crystal  symmetry  case  theory  lowest optical phonon at the zone centre (negative if imaginary) [cm⁻¹]
hcp Cu  -  uniaxial strain ∥ [11-20]: +3%  GFN1-xTB (tight binding)  64.80
Ti4CdSnC2  P-6m2  -  SevenNet-l3i5 (machine-learned potential)  52.19
L10 NiZn  P4/mmm  +3% biaxial strain in the (001) plane  PBEsol  253.7
trigonal K2AgBr3 (potassium silver bromide)  P-3m1, trigonal  -  PET-MAD-S 1.6 (machine-learned potential)  42.38